{"formula": "C2K3O6", "sg": "No. 58", "xc": "r2SCAN", "average Bader charge of K [e]": 0.88, "average Bader charge of C [e]": 2.38, "average Bader charge of O [e]": -1.24}
{"formula": "BaGa4Pt3", "sg": "No. 123", "xc": "r2SCAN", "unscreened intraband plasma energy [eV]": 5.32, "smallest eigenvalue of the unscreened plasma frequency tensor [eV]": 3.61, "lowest bulk plasmon energy [eV]": 12.64, "Q_LSP (−ε′/ε″) at 633 nm": 0.52, "absorptance averaged over the solar spectrum in the opaque limit [%]": 33, "visible light transmission (VLT) through a 10 nm film [%]": 29}
{"formula": "AgCa2O6Sb", "sg": "No. 11", "case": "Mössbauer hyperfine parameters of 121Sb", "xc": "r2SCAN", "isomer shift (IS) at the Sb site relative to InSb [mm/s]": 7.72, "eQV_zz(Sb) [mm/s]": 7.13, "electric field gradient (EFG) V_zz at antimony nuclei [×10²¹ V/m²]": -16.3, "quadrupole asymmetry parameter for antimony": 0.27}
{"formula": "Al2MnRh3", "sg": "No. 123", "xc": "r2SCAN", "Im ε_inter at ħω = 3 eV": 11, "Im ε_inter at ħω = 5 eV": 7.1}
{"formula": "Ba3Pd2", "sg": "R-3", "xc": "r2SCAN", "electronic density of states at the Fermi level N(E_F) [per eV per atom]": 0.58}
{"formula": "Nb2TiZn6", "sg": "No. 191", "xc": "r2SCAN", "magnetic moment [μ_B/atom]": 0.0}
{"formula": "FHO3S", "sg": "No. 19", "xc": "r²SCAN+rVV10", "atomic volume [Å3/atom]": 12}
{"formula": "As2Ba2OZn2", "sg": "No. 12", "xc": "r2SCAN", "rate of change of the band gap with pressure [meV/GPa]": -10.7, "calculated V(dE_g/dV) [eV]": 0.59, "calculated V(∂E_g^dir/∂V) [eV]": 0.20, "bulk modulus B [GPa]": 55.3}
{"formula": "BBeHf", "sg": "No. 187", "xc": "r2SCAN", "maximum ρλ over the transport axes [×10⁻¹⁶ Ω m²]": 10.3}
{"formula": "C12H6N2O4Pb", "sg": "No. 31", "xc": "r²SCAN+rVV10 shifted to the HSE06 gap", "energy at which direct absorption first reaches 1 per micrometre [eV]": 3.42, "calculated onset energy in excess of the band gap E_g [eV]": 0.25, "energy at which direct absorption first reaches 10 per micrometre [eV]": 3.77, "optical absorption coefficient for vertical transitions at a wavelength of 589 nm [per μm]": 0.00, "η_max of an ideal 0.5 μm thick solar cell (direct transitions only) [%]": 1.7}
{"formula": "Cu2Sr", "sg": "No. 191", "xc": "r2SCAN", "maximum ρλ over the transport axes [×10⁻¹⁶ Ω m²]": 20.5}
{"formula": "C3H7N3O4S", "sg": "No. 14", "xc": "r²SCAN+rVV10", "hole effective mass at 8° from the a axis [m_e]": 4.7, "hole effective mass at 8 degrees from the direction perpendicular to the ab plane [m_e]": 7.9}
{"formula": "YScAu6", "sg": "Pmm2", "xc": "r2SCAN", "unscreened intraband plasma energy [eV]": 4.72, "smallest eigenvalue of the unscreened plasma frequency tensor [eV]": 4.20, "lowest bulk plasmon energy [eV]": 11.38, "Q_LSP (−ε′/ε″) at 633 nm": 0.39, "absorptance averaged over the solar spectrum in the opaque limit [%]": 38, "visible light transmission (VLT) through a 10 nm film [%]": 35}
{"formula": "Ca3Ge3O12V2", "sg": "No. 2", "xc": "r²SCAN+U", "Ge 4s orbital occupancy per atom": 0.5, "mean energy of the filled germanium 4s states measured from the valence band edge [eV]": -8.66, "Ge 4p orbital occupancy per atom": 1.0, "mean energy of the filled germanium 4p states measured from the valence band edge [eV]": -5.81, "V 3d orbital occupancy per atom": 3.1, "mean energy of the filled vanadium 3d states measured from the valence band edge [eV]": -2.23}
{"formula": "Ga2MgSe2Te2", "sg": "No. 1", "xc": "r²SCAN+rVV10 shifted to the HSE06 gap", "refractive index n at 12° from [100] (λ = 589 nm)": 2.87, "n(589 nm, E nearly ⊥ ac)": 2.89, "refractive index at 589 nm at 33° to the c axis": 3.00}
{"formula": "AgF6Mo", "sg": "No. 2", "xc": "r²SCAN+U", "mean Bader basin volume V_Bader of Ag [Å^3]": 19.9, "mean Bader basin volume V_Bader of Mo [Å^3]": 9.0, "mean Bader basin volume V_Bader of F [Å^3]": 15.6}